Simulation summary

According to r2SCAN+rVV10, the reaction O-Sb(OEt)2* + H → O-Sb(OEt)* + EtOH (ligand's removal by a hydrogen atom; following O-H* + Sb(OEt)3 → O-Sb(OEt)2* + EtOH; the grafted Sb is bonded to one O of the surface) on α-cristobalite SiO2(101) with 4.9 single silanols per nm² (1.63 nm² cell) has a zero-point correction to the activation barrier (from the adsorbed state) of 0.04 eV, a zero-point correction to the transition-state energy (relative to the separated reactants) of 0.07 eV, a zero-point correction to the adsorption energy before reaction of 0.03 eV and a zero-point correction to the reaction energy (from the separated reactants to the separated products) of 0.24 eV.